Computed values

rev-vdW-DF2 gives triclinic SnPtBr6 (#1) a calculated density of 5.30 g/cm3 and an energy above the lowest-energy combination of other phases of 22 meV atom⁻¹.
DFT (r2SCAN) gives NaLuW2O8 (C2/c) a volume per atom of 13 A^3/atom.
r2SCAN+rVV10 gives monoclinic Nb2Ag3Rb3S8 (#5) a heat of formation of -1.0 eV per atom.
DFT (r2SCAN) predicts that K2FeIO6 (P-31c) has a net spin moment of 0.0 μB/atom.